Calculated properties

| compound | symmetry | theory | result |
|---|---|---|---|
| triclinic Cu2PuCl8 | P-1, #2 | r2SCAN+rVV10 shifted to the HSE06 gap | calculated onset above band gap 0.14 eV; onset of direct absorption at 10 per μm 2.76 eV; direct absorption at 589 nm 0.00 per μm; efficiency of an ideal solar cell 0.5 μm thick by direct absorption 14.1 % |
| monoclinic NiB4 | Cm, #8 | r2SCAN | elastic constant (C11) 472 GPa; elastic constant (C12) 107 GPa; elastic constant (C13) 111 GPa; elastic constant (C22) 416 GPa; elastic constant (C23) 118 GPa; elastic constant (C33) 449 GPa |
| orthorhombic La2ThS5 | Pnma, #62 | r2SCAN | shear modulus 38.4 GPa; Young's modulus 97.8 GPa; Poisson ratio 0.27; density 5.70 g/cm³; hydrostatic bulk modulus 70.3 GPa; universal anisotropy index 0.13 |
| trigonal ZnCoIrO6 | P-31c, #163 | r2SCAN+U | states at the Fermi level 0.40 per eV per atom |